V_{S}[0] (site 2 of 10) in V3S5 (space group P1, #1) (32-atom cell) was studied in r²SCAN (remark: doubtful), where its mean outward shift of the defect site's first shell of neighbours equals 0.186 Å and its largest shift of a host atom equals 0.298 Å.

Ni3Pt2Y (space group P6/mmm, #191) was studied in GGA-PBEsol, where its longitudinal speed of sound in a polycrystal equals 4.939 km/s, its transverse speed of sound in a polycrystal equals 2.610 km/s and its elastic Debye temperature equals 352.2 K.

Within HSE, the (11-20) surface plane of InBi (indium monobismuthide) (space group P63mc, #186) (9.5 Å film) is found to have a computed band gap of 0.82 eV.

CsTbS2 (space group R-3m) was studied in TASK, where its net moment equals 1.50 μB per atom.

Within revPBE0, Cd2PdK2Cl8 (space group C2/m, #12) is found to have a computed band gap of 4.22 eV.

Within HSE, ZnMn2C(11-20) (space group R3m, #160) (5.6 Å film) is found to have a computed band gap of 0.00 eV.

Neutral antisite vanadium on the Ca sublattice in Ga4V2Ca (space group I4/mmm, #139) (28-atom cell) was studied in r²SCAN (remark: doubtful: the cells may be in different spin or electronic states, so their differences needn't come from the stated change), where its density of states within about 0.4 eV of the Fermi level equals 0.509 states/eV per atom, its spin polarisation near the Fermi level equals -16.00 %, its net spin moment of the cell equals 3.276 μB and its largest spin moment on one atom equals 2.597 μB.

Within optB86b-vdW, SnZnNa2Te4 (space group I-4, #82) is found to have a computed widest gap near the Fermi level of 1.158 eV and a computed gap between filled and empty levels of 1.158 eV.

YSr2S3(11-20) (space group P-3m1, #164) (8.1 Å film) was studied in HISS (remark: doubtful: it includes the strain energy of another functional's geometry), where its surface energy equals 0.99 J/m².

TiZrGeSi3 (space group C2, #5) was studied in r2SCAN+rVV10, where its density of states within about 0.2 eV of the Fermi level equals 0.336 states/eV per atom.

O_{N} (6-fold site) in Mg3N2 (trimagnesium dinitride) (space group P63/mmc, #194) (1 in 28) was studied in r²SCAN, where its lattice constant a equals 3.461 Å, its lattice constant c equals 12.16 Å, its mean distance from the doped site to its 6 nearest neighbours equals 2.283 Å and its change in volume per atom equals 0.800 %.

Within HSE, Cu2Pt3Fe(010) (space group Cmmm, #65) (17.5 Å film) is found to have a work function of 4.94 eV.